{"compound": "an As dangling bond (backed by one As, one Ga and one In) with added H near the interface of Al2O3 on As-terminated In0.5Ga0.5As(001)", "system": "1.3 Å into the In0.5Ga0.5As from interface 2, the lower As-terminated (001) face of In0.5Ga0.5As against Al2O3", "method": "r²SCAN", "remark": "one site in one model; this method missed its lab check", "bond length As-H (q = 0) [Å]": 1.505, "arsenic–hydrogen harmonic stretching wavenumber, charge state 0 [cm⁻¹]": 2233, "anharmonic ν(As-H), q = 0 [cm⁻¹]": 2161, "harmonic As-D stretching-mode wavenumber in the 0 charge state [cm⁻¹]": 1590, "anharmonic As-D stretch wavenumber at charge state 0 [cm⁻¹]": 1553}